## bare W(110) slab, reaction Hf(NMe2)4 → C8H23HfN4* + H* (by C-H scission; Hf(NMe2)4 = tetrakis(dimethylamido)hafnium) at a full inhibitor layer of (dimethylamino)trimethylsilane (bound by SiMe3(NMe2) → SiC5H14N* + ½ H2; 2.0 per nm²), less one molecule per cell,, 1.48 nm² cell, gas at 10 Pa
transition-state theory on rev-vdW-DF2//r2SCAN+rVV10 results
remark: not checked against measurements; an unconfirmed saddle; with estimated vibrations
activation energy of the reaction from the adsorbed state, from the local Arrhenius slope at 250 °C: 0.30 eV
log10[k(250 °C)/s⁻¹] for the adsorbed precursor state reacting: 10.2
log10 of the reverse rate constant in s⁻¹ at 250 °C: 5.6
decadic logarithm of the reaction probability per incident molecule at 250 °C: 0.0

## OH-terminated amorphous SiO$_{2}$ (4.1 OH nm⁻²), reaction Mo(CO)6 → Mo(CO)5* + CO at a full inhibitor layer of butyl(dimethylamino)dimethylsilane (bound by SiMe2(nBu)(NMe2) + H* → SiC6H15* + C2H7N; 2.1 per nm²), less one molecule per cell,, 1.45 nm² cell, gas at 10 Pa
transition-state theory on r2SCAN+rVV10 results
remark: not checked against measurements; one patch of a glass that a learned potential made; the slab has a lower form; with estimated vibrations
activation energy of the reaction from the adsorbed state, from the local Arrhenius slope at 250 °C: 1.35 eV
lg(A/s⁻¹) for the forward reaction of the adsorbed reactant, T = 250 °C: 12.3
log10[k(250 °C)/s⁻¹] for the adsorbed precursor state reacting: -0.7
log10 of the reverse rate constant in s⁻¹ at 250 °C: 8.1
−k$_{B}$ d ln k$_{des}$/d(1/T) of the gaseous product at 250 °C: 0.12 eV
log10 of the pre-exponential of the product desorption step in s⁻¹ at 250 °C: 13.5

## bare Ru(0001) slab, reaction C4H7O* + H2O → butanal + OH* at a full inhibitor layer of butanal (bound by butanal → C4H7O* + ½ H2; 3.8 per nm²), 1.57 nm² cell, gas at 10 Pa
transition-state theory on rev-vdW-DF2//r2SCAN+rVV10 results
remark: r2SCAN+rVV10 missed its lab check on layers' densities and losses; includes a rearrangement of the surface
activation energy of the reaction from the adsorbed state, from the local Arrhenius slope at 250 °C: 0.41 eV
log10[k(250 °C)/s⁻¹] for the adsorbed precursor state reacting: 8.7

## amorphous Si3N4 with 4.3 NH2 and 4.3 NH per nm², reaction [C6H4N3]* + MoO2Cl2 → Cl* + [C6H4N3]MoO2Cl at a full inhibitor layer of benzotriazole (bound by benzotriazole + NH2* → C6H4N3* + NH3; 3.4 per nm²), less one molecule per cell,, 1.16 nm² cell, gas at 10 Pa
transition-state theory on HSE06-D3(BJ)//r2SCAN+rVV10 results
remark: not checked against measurements; from a constrained structure, not a true saddle; its edge-sharing tetrahedra may be unusually reactive; one patch of a glass that a learned potential made; the slab has a lower form; with estimated vibrations
activation energy of the reaction from the adsorbed state, from the local Arrhenius slope at 400 °C: 1.22 eV
log10[k(400 °C)/s⁻¹] for the adsorbed precursor state reacting: 4.1
log10 of the reverse rate constant in s⁻¹ at 400 °C: 11.4
decadic logarithm of the reaction probability per incident molecule at 400 °C: -3.8

## OH-terminated amorphous Al$_{2}$O$_{3}$ (7.2 OH nm⁻²), reaction O-H* + Mo(NMe2)4 → O-Mo(NMe2)3* + HNMe2 (Mo(NMe2)4 = tetrakis(dimethylamido)molybdenum) at a full inhibitor layer of acetylacetone (enol) (bound by Hacac + OH* → C5H7O2* + H2O; 3.6 per nm²), less one molecule per cell,, 1.11 nm² cell, gas at 10 Pa
transition-state theory on optB88-vdW//r2SCAN+rVV10 results
remark: not checked against measurements; one patch of a glass that a learned potential made; the slab has a lower form; with estimated vibrations
activation energy of the reaction from the adsorbed state, from the local Arrhenius slope at 250 °C: 2.17 eV
log10[k(250 °C)/s⁻¹] for the adsorbed precursor state reacting: -11.5
log10 of the reverse rate constant in s⁻¹ at 250 °C: 9.6
decadic logarithm of the reaction probability per incident molecule at 250 °C: -21.2

## amorphous HfO2 with 6.7 OH per nm², reaction O-H* + HfCl4 → O-HfCl3* + HCl at a full inhibitor layer of bis(dimethylamino)dimethylsilane (bound by SiMe2(NMe2)2 + H* → SiC4H12N* + C2H7N; 1.7 per nm²), less one molecule per cell,, 1.19 nm² cell, gas at 10 Pa
transition-state theory on rev-vdW-DF2//r2SCAN+rVV10 results
remark: not checked against measurements; from a constrained structure, not a true saddle; one patch of a glass that a learned potential made; the true top may be higher; with estimated vibrations
activation energy of the reaction from the adsorbed state, from the local Arrhenius slope at 250 °C: 0.75 eV
log10[k(250 °C)/s⁻¹] for the adsorbed precursor state reacting: 5.9
decadic logarithm of the reaction probability per incident molecule at 250 °C: 0.0

## bare Cu(111) slab, reaction Ru(EtCp)2 → C14H17Ru* + H* (by C-H scission; Ru(EtCp)2 = bis(ethylcyclopentadienyl)ruthenium) at a full inhibitor layer of hexafluoroacetylacetone (enol) (bound by Hhfac → C5HO2F6* + ½ H2; 2.7 per nm²), 1.48 nm² cell, gas at 10 Pa
transition-state theory on r2SCAN+rVV10 results
remark: not checked against measurements; the inhibitors move aside, over an unknown barrier; with estimated vibrations
activation energy of the reaction from the adsorbed state, from the local Arrhenius slope at 250 °C: 1.30 eV
lg(A/s⁻¹) for the forward reaction of the adsorbed reactant, T = 250 °C: 13.9
log10[k(250 °C)/s⁻¹] for the adsorbed precursor state reacting: 1.3
log10 of the reverse rate constant in s⁻¹ at 250 °C: 6.8
decadic logarithm of the reaction probability per incident molecule at 250 °C: -11.3

## OH-terminated amorphous Ta$_{2}$O$_{5}$ (4.7 OH nm⁻²), reaction O-H* + Ru(EtCp)2 → O-Ru(EtCp)* + EtCpH (Ru(EtCp)2 = bis(ethylcyclopentadienyl)ruthenium), 1.27 nm² cell, gas at 10 Pa
transition-state theory on rev-vdW-DF2//r2SCAN+rVV10 results
remark: this method missed its lab check on sticking probabilities; one patch of a glass that a learned potential made; the slab has a lower form
activation energy of the reaction from the adsorbed state, from the local Arrhenius slope at 250 °C: 1.44 eV
log10[k(250 °C)/s⁻¹] for the adsorbed precursor state reacting: -2.3
log10 of the reverse rate constant in s⁻¹ at 250 °C: 11.2
decadic logarithm of the reaction probability per incident molecule at 250 °C: -9.8

## pristine (100) surface of TiN, reaction Ru(EtCp)2 → C14H17Ru* + H* (by C-H scission, on the surface's metal atoms; Ru(EtCp)2 = bis(ethylcyclopentadienyl)ruthenium) at a full inhibitor layer of CF3COOH (bound by CF3COOH → C2O2F3* + ½ H2; 5.6 per nm²), 1.78 nm² cell, gas at 10 Pa
transition-state theory on r2SCAN+rVV10 results
remark: not checked against measurements; from a constrained structure, not a true saddle; with estimated vibrations
activation energy of the reaction from the adsorbed state, from the local Arrhenius slope at 250 °C: 4.05 eV
lg(A/s⁻¹) for the forward reaction of the adsorbed reactant, T = 250 °C: 13.5
log10[k(250 °C)/s⁻¹] for the adsorbed precursor state reacting: -25.5
decadic logarithm of the reaction probability per incident molecule at 250 °C: -37.8

## OH-terminated amorphous TiO$_{2}$ (4.1 OH nm⁻²), reaction [C4H9S]* + Ru(EtCp)2 → EtCp* + [C4H9S]Ru(EtCp) (Ru(EtCp)2 = bis(ethylcyclopentadienyl)ruthenium) at a full inhibitor layer of butanethiol (bound by BuSH + OH* → C4H9S* + H2O; 2.7 per nm²), less one molecule per cell,, 1.46 nm² cell, gas at 10 Pa
transition-state theory on optB88-vdW//r2SCAN+rVV10 results
remark: not checked against measurements; a higher saddle may lie on the way; from a constrained structure, not a true saddle; one patch of a glass that a learned potential made; the constraint may raise the top; the products lie above the transition state; with estimated vibrations
activation energy of the reaction from the adsorbed state, from the local Arrhenius slope at 250 °C: 2.00 eV
log10[k(250 °C)/s⁻¹] for the adsorbed precursor state reacting: -6.5
decadic logarithm of the reaction probability per incident molecule at 250 °C: -15.3

## hydroxylated m-ZrO$_{2}$(-111) with 4.5 bridging OH/nm², reaction O-H* + Hf(NO3)4 → O-Hf(NO3)3* + HNO3, 1.33 nm² cell, gas at 10 Pa
transition-state theory on optB88-vdW//r2SCAN+rVV10 results
remark: r2SCAN+rVV10 missed its lab check on sticking probabilities; a higher saddle may lie on the way; a lower path may exist; includes a rearrangement of the surface; the adsorbed molecule has a nearly broken bond; the saddle may be that of another motion
activation energy of the reaction from the adsorbed state, from the local Arrhenius slope at 250 °C: 1.59 eV
log10[k(250 °C)/s⁻¹] for the adsorbed precursor state reacting: -2.1

## bare Co(0001) slab, reaction Ru(EtCp)2 → C14H17Ru* + H* (by C-H scission; Ru(EtCp)2 = bis(ethylcyclopentadienyl)ruthenium) at a full inhibitor layer of aniline (bound by aniline → C6H6N* + ½ H2; 2.0 per nm²), less one molecule per cell,, 1.47 nm² cell, gas at 10 Pa
transition-state theory on rev-vdW-DF2//r2SCAN+rVV10 results
remark: not checked against measurements; an unconfirmed saddle; with estimated vibrations
activation energy of the reaction from the adsorbed state, from the local Arrhenius slope at 250 °C: 0.15 eV
log10[k(250 °C)/s⁻¹] for the adsorbed precursor state reacting: 11.7
log10 of the reverse rate constant in s⁻¹ at 250 °C: 5.1
decadic logarithm of the reaction probability per incident molecule at 250 °C: -0.1